Crystal  Method  Remark  Result
amorphous silicon magnesium oxynitride (Mg/(Si+Mg) = 0.21, N/(N+O) = 0.64)  r2SCAN with HSE06's shift  a learned potential made the glass  calculated Eg (Tauc) 5.16 eV; n (λ = 633 nm) 1.865
amorphous Ge0.53Ti0.22Nb0.06Te0.19O2.03  r2SCAN+rVV10  a learned potential made the glass  mass density 4.222 g/cc; Young's modulus E 55.6 GPa; cation coordination number (mean) 4.41; avg. bond length 1.831 Å; formation energy per atom -2.01 eV atom⁻¹
amorphous Ge55Ba45 oxide  r2SCAN+rVV10  a learned potential made the glass  mass density 4.945 g/cc; Young's modulus E 52.9 GPa; cation coordination number (mean) 5.63; avg. bond length 2.378 Å; formation energy per atom -2.39 eV atom⁻¹
amorphous Ge0.17Sb0.35Se0.48  r2SCAN  a learned potential made the glass  static k value 22.3
amorphous Si0.57P0.3Ca0.13O2.02  r2SCAN with HSE06's shift  a learned potential made the glass  calculated Eg (Tauc) 7.35 eV; n (λ = 633 nm) 1.483
amorphous Ga0.5Hf0.5O1.75  r2SCAN+rVV10  a learned potential made the glass  mass density 7.463 g/cc; Young's modulus E 123 GPa; cation coordination number (mean) 5.44; avg. bond length 2.015 Å; formation energy per atom -2.92 eV atom⁻¹
amorphous Ta0.55Nb0.39Zr0.06O2.47  r2SCAN+rVV10  a learned potential made the glass  mass density 6.051 g/cc; Young's modulus E 80.6 GPa; cation coordination number (mean) 5.66; avg. bond length 1.966 Å; formation energy per atom -2.98 eV atom⁻¹
amorphous Ge0.45Te0.08Se0.28S0.19  r2SCAN with HSE06's shift  a learned potential made the glass  n (λ = 1550 nm) 3.159
amorphous Si0.38Se0.62  r2SCAN with HSE06's shift  a learned potential made the glass; this method failed a lab check: Tauc gap, between like materials  calculated Eg (Tauc) 2.51 eV
amorphous Al0.53Si0.4La0.07O1.7  a learned potential  -  mass density 2.884 g/cc; atomic density (N) 75.06 atoms/nm³; mean coordination number (CN) of cations 4.393
amorphous As34Sb8Te58  r2SCAN+rVV10  a learned potential made the glass  mass density 5.555 g/cc; Young's modulus E 21.3 GPa; CN_avg 2.52; avg. bond length 2.705 Å; formation energy per atom 0.0945 eV atom⁻¹
amorphous silicon scandium oxynitride (Sc/(Si+Sc) = 0.19, N/(N+O) = 0.09)  a learned potential  -  mass density 2.511 g/cc; atomic density (N) 70.97 atoms/nm³; mean coordination number (CN) of cations 4.233
amorphous hafnium zirconium aluminum oxynitride (Zr/(Hf+Zr+Al) = 0.32, Al/(Hf+Zr+Al) = 0.12, N/(N+O) = 0.11)  r2SCAN  a learned potential made the glass  static k value 19.9
amorphous Ta0.74Ge0.17Ti0.09O2.37  r2SCAN+rVV10  a learned potential made the glass  mass density 6.669 g/cc; Young's modulus E 87.9 GPa; cation coordination number (mean) 5.28; avg. bond length 1.916 Å; formation energy per atom -2.85 eV atom⁻¹
amorphous Sb14Se86  r2SCAN+rVV10  a learned potential made the glass  mass density 4.582 g/cc; Young's modulus E 14.4 GPa; avg. bond length 2.474 Å; formation energy per atom 0.00812 eV atom⁻¹
amorphous silicon calcium oxynitride (Ca/(Si+Ca) = 0.25, N/(N+O) = 0.18)  r2SCAN with HSE06's shift  a learned potential made the glass  calculated Eg (Tauc) 5.94 eV; n (λ = 633 nm) 1.655
amorphous C48H27Si25 at 2.115 g/cm³  r2SCAN+rVV10  a learned potential made the glass  Young's modulus E 145 GPa; avg. bond length 1.823 Å; formation energy per atom 0.186 eV atom⁻¹; hydrostatic pressure P -2.5 GPa
amorphous In0.78Hf0.22O1.61  r2SCAN  a learned potential made the glass  static k value 16.7
amorphous Ti66N34  r2SCAN  a learned potential made the glass  mass density 4.799 g/cc; CN_avg 10.6; avg. bond length 2.616 Å; formation energy per atom -1.15 eV atom⁻¹
amorphous Ge38S62  r2SCAN with HSE06's shift  a learned potential made the glass  n (λ = 1550 nm) 2.286
amorphous Al54Hf46 oxynitride with 44% N  r2SCAN  a learned potential made the glass  static k value 16.0
amorphous Si50Y26Ba24 oxynitride with 14% N  r2SCAN+rVV10  a learned potential made the glass  mass density 4.138 g/cc; Young's modulus E 74.9 GPa; cation coordination number (mean) 5.39; avg. bond length 2.230 Å; formation energy per atom -3.05 eV atom⁻¹
amorphous Hf0.78Al0.17Ti0.05O1.92  r2SCAN with HSE06's shift  a learned potential made the glass  calculated Eg (Tauc) 4.71 eV; n (λ = 633 nm) 2.055
amorphous As0.05Te0.88Se0.07  r2SCAN with HSE06's shift  a learned potential made the glass  n (λ = 1550 nm) 5.029